DFT results

isolated B⁰–Co⁰ atom pair, lowest electronic state found, spin-unrestricted by scalar-relativistic LDA (remark: unlike r2SCAN's) -> net number of unpaired electrons at 1.4 Å 0.00
isolated As⁰–Y⁰ atom pair, lowest electronic state found, spin-unrestricted by scalar-relativistic r2SCAN -> net number of unpaired electrons at 1.3 Å 2, net number of unpaired electrons at 1.4 Å 2, net number of unpaired electrons at 1.5 Å 2, net number of unpaired electrons at 1.6 Å 2, net number of unpaired electrons at 1.8 Å 2, net number of unpaired electrons at 2 Å 0.00
isolated B⁰–W⁰ atom pair, lowest electronic state found, spin-unrestricted by scalar-relativistic PBE0 (remark: unlike r2SCAN's) -> net number of unpaired electrons at 1.8 Å 5
an isolated pair of neutral Ga and Mo atoms, lowest electronic state found, spin-unrestricted by scalar-relativistic MP2 (remark: unlike r2SCAN's) -> net number of unpaired electrons at 1.3 Å 1
isolated Tc⁰–Pb⁰ atom pair, lowest electronic state found, spin-unrestricted by scalar-relativistic Hartree-Fock (remark: unlike r2SCAN's) -> net number of unpaired electrons at 1.5 Å 3, net number of unpaired electrons at 1.8 Å 5
isolated Sc⁰–Ga⁰ atom pair, lowest electronic state found, spin-unrestricted by scalar-relativistic r2SCAN -> net number of unpaired electrons at 1.2 Å 0.00, net number of unpaired electrons at 1.3 Å 0.00, net number of unpaired electrons at 1.4 Å 0.00, net number of unpaired electrons at 1.5 Å 0.00, net number of unpaired electrons at 1.6 Å 0.00, net number of unpaired electrons at 1.8 Å 2
isolated Mg⁰–Hf⁰ atom pair, lowest electronic state found, spin-unrestricted by scalar-relativistic LDA (remark: unlike r2SCAN's) -> net number of unpaired electrons at 0.3 Å 0.00, net number of unpaired electrons at 0.6 Å 0.00, net number of unpaired electrons at 1.4 Å 0.00, net number of unpaired electrons at 1.8 Å 2, net number of unpaired electrons at 2 Å 2, net number of unpaired electrons at 2.2 Å 2
isolated C⁰–Co⁰ atom pair, lowest electronic state found, spin-unrestricted by scalar-relativistic ωB97M-V (remark: unlike r2SCAN's) -> net number of unpaired electrons at 0.2 Å 1, net number of unpaired electrons at 0.35 Å 1, net number of unpaired electrons at 0.4 Å 1
isolated Cu⁰–Cs⁰ atom pair, lowest electronic state found, spin-unrestricted by scalar-relativistic r2SCAN (remark: spin-contaminated, so the true ground state's may differ) -> net number of unpaired electrons at 0.6 Å 0.00
isolated Ba⁰–Bi⁰ atom pair, lowest electronic state found, spin-unrestricted by scalar-relativistic r2SCAN -> net number of unpaired electrons at 1.6 Å 1, net number of unpaired electrons at 1.8 Å 1, net number of unpaired electrons at 2 Å 1, net number of unpaired electrons at 2.2 Å 1, net number of unpaired electrons at 2.4 Å 1, net number of unpaired electrons at 2.6 Å 1
isolated F⁰–Sc⁰ atom pair, lowest electronic state found, spin-unrestricted by scalar-relativistic ωB97M-V (remark: unlike r2SCAN's) -> net number of unpaired electrons at 0.9 Å 0.00, net number of unpaired electrons at 1 Å 0.00
an isolated pair of neutral Cs and Bi atoms, lowest electronic state found, spin-unrestricted by scalar-relativistic r2SCAN -> net number of unpaired electrons at 1.6 Å 0.00, net number of unpaired electrons at 1.8 Å 0.00, net number of unpaired electrons at 2 Å 0.00, net number of unpaired electrons at 2.2 Å 0.00, net number of unpaired electrons at 2.4 Å 0.00, net number of unpaired electrons at 2.6 Å 0.00